{"compound": "Cd4TeSeS2", "space_group": "I-42m", "system": "self-trapped hole", "method": "r²SCAN+rVV10", "remark": "no self-trapped carrier was found", "trapping energy [eV]": 0.00}
{"compound": "BaTiO₃", "space_group": "No. 20", "system": "self-trapped hole (STH)", "method": "r2SCAN meta-GGA", "trapping energy [eV]": 0.67, "level above valence band [eV]": 1.95, "distortion energy [eV]": 1.28}
{"compound": "Ag₂GaBSe₄", "space_group": "No. 82", "system": "self-trapped hole (STH)", "method": "r2SCAN meta-GGA", "remark": "no self-trapped carrier was found", "trapping energy [eV]": 0.00}
{"compound": "ordered AlSb₀.₅As₀.₅", "space_group": "No. 115", "system": "small electron polaron", "method": "r²SCAN+rVV10", "remark": "no self-trapped carrier was found", "trapping energy [eV]": 0.00}
{"compound": "Ga₂S₃", "space_group": "No. 44", "system": "small electron polaron", "method": "r2SCAN meta-GGA", "remark": "no self-trapped carrier was found", "trapping energy [eV]": 0.00}
{"compound": "BaCu₂SnS₄", "space_group": "No. 152", "system": "small electron polaron", "method": "r2SCAN meta-GGA", "remark": "no self-trapped carrier was found", "trapping energy [eV]": 0.00}
{"compound": "Ba₆Te₃SeS₂", "space_group": "No. 12", "system": "small electron polaron", "method": "r²SCAN+rVV10", "remark": "no self-trapped carrier was found", "trapping energy [eV]": 0.00}
{"compound": "PoO₂", "space_group": "No. 225", "system": "small electron polaron", "method": "r2SCAN meta-GGA", "remark": "no self-trapped carrier was found", "trapping energy [eV]": 0.00}